WNbSTe3 in P3m1; LDA (remark: doubtful: it includes the strain energy of another functional's geometry); formation energy -0.42 eV/atom
21R-carborundum in R3m, +2% biaxial strain in the (0001) plane; PBEsol; strain perpendicular to the (0001) plane -0.403 %
ZnMg6S7 in I-4m2; MACE-MPA-0 (machine-learned potential); lowest zone-center optical phonon frequency (negative if imaginary) 51.57 1/cm
ordered Ga0.75Al0.25As in Pm, -2% biaxial strain in the (001) plane; PBEsol (remark: doubtful); E_strained − E_unstrained 9.884 meV per atom
SnGe in P63/mmc; rev-vdW-DF2 (remark: doubtful: it includes the strain energy of another functional's geometry); formation energy 0.18 eV/atom
L21-AlNi2Ti; LDA; V/N 12.0 Å³ per atom
cervantite (antimony dioxide); MACE-MPA-0 (machine-learned potential); energy relative to the C2/c phase -2.87 meV per atom
Si6C5Ge in Cm; CHGNet 0.3.0 (machine-learned potential); V/N 11.9 Å³ per atom
AlPO4 in P3121, on the lattice of FePO4; PBE; conduction-band effective mass 0.53 m₀
ZnSnSe2 in R3m; HSE06@PBE; theoretical direct band gap 1.010 eV
beta-manganese(IV) oxide in P4_2/mnm, +2.25% uniaxial strain along [110]; PBE; theoretical band gap 0.00 eV; vs experimental value: unstrained MnO2 (β, P42/mnm): band gap = 0.26 eV
potassium dichloroargentate(I) (KAgCl2) in P-3m1; PW91; V/N 26.5 Å³ per atom
ReMo2PtS8 in P3m1; r2SCAN; total magnetic moment per atom 0.05 Bohr magnetons per atom
CSi7 in P3m1, at 3 GPa; GFN1-xTB (tight binding); V/N 18.7 Å³ per atom
cobalt monotelluride (CoTe) in P6_3/mmc; LDA; V/N 16.5 Å³ per atom
copper difluoride (CuF2) in Pbca, -1% uniaxial strain along [100]; r2SCAN+D3(BJ); unit-cell parameter a 4.618 angstrom; b-axis length 5.065 angstrom; lattice parameter c 5.523 angstrom; calculated density 5.221 g cm⁻³; mean nearest-neighbour (NN) spacing 1.899 angstrom; minimum first-shell coordination distance d_min of F 1.899 angstrom; vs experimental value: unstrained CuF2 (P21/c): density = 4.85 g/cm³
NiRu5 in P-6m2; revPBE; density of states within about 0.2 eV of the Fermi energy 1.000 states/eV per atom
cadmium difluoride (CdF2), free-standing 2D crystal; PBE; EA 5.00 eV
NbIrGe in Pnma, -0.75% biaxial strain in the (001) plane; PBE; density of states within about 0.4 eV of the Fermi energy 0.481 states/eV per atom; E_strained − E_unstrained 2.160 meV per atom; mean in-plane stress σ∥ (positive = tensile) -2.753 GPa
zinc-blende cadmium monosulfide, +1.5% biaxial strain in the (111) plane, other dimensions held; PBEsol (remark: doubtful); total (electronic + ionic) dielectric constant 10.4; vs experimental value: unstrained CdS (hexagonal, P63mc): static permittivity = 9.1 (298 K)
CaNiCr3O8 in R-3m; r2SCAN; total magnetic moment per atom 0.61 Bohr magnetons per atom
Hf2NbTiO8 in P-42m, +1.5% biaxial strain in the (001) plane; r2SCAN+rVV10 (remark: doubtful); density of states within about 0.4 eV of the Fermi energy 0.351 states/eV per atom
zinc(II) chloride (ZnCl2), free-standing 2D crystal; LAK; average in-plane Young's modulus of the sheet 32.63 N/m
Zn2GaNi in P4/mmm, +1% biaxial strain in the (001) plane; PBE; density of states within about 0.2 eV of the Fermi energy 0.388 states/eV per atom; mean in-plane stress σ∥ (positive = tensile) 0.804 GPa
ordered W0.5Mo0.5O3 in P2_1, +2.25% uniaxial strain along [100]; r2SCAN (remark: doubtful: the cells may differ in a second way, such as a distortion that only some of them made, so their differences needn't come from the stated change); conduction-band effective mass 0.50 m₀
MoVN2 in R-3m, on the lattice of TaMoN2; PBE (remark: doubtful); largest atomic spin magnetic moment 1.290 Bohr magnetons
BiSbSTe2 in R3m; SevenNet-0+D3(BJ) (machine-learned potential) (remark: without LO-TO splitting); maximum zone-center phonon frequency (no LO-TO splitting) 214 1/cm
Si5C3 in Cm, -1.6% biaxial strain in the (001) plane; r2SCAN; V/N 12.4 Å³ per atom
Ta4BC in I422; PET-OMAD-S (machine-learned potential); V/N 13.0 Å³ per atom
ordered BeZnS1.75Se0.25 in P3m1; PET-OMat-S (machine-learned potential); lowest zone-center optical phonon frequency (negative if imaginary) 37.02 1/cm
ordered Zn0.75Cd0.25Br2, free-standing 2D crystal; HSE06; EA 3.15 eV
ScGaO3 in R32; MACE-MPA-0 (machine-learned potential); single-crystal elastic constant C44 68.36 GPa; Poisson's ratio (Hill) 0.311; polycrystalline longitudinal elastic wave velocity vl 7.536 km s⁻¹; transverse acoustic velocity vT in polycrystalline form 3.943 km s⁻¹; Debye temperature from elastic wave velocities 590.6 K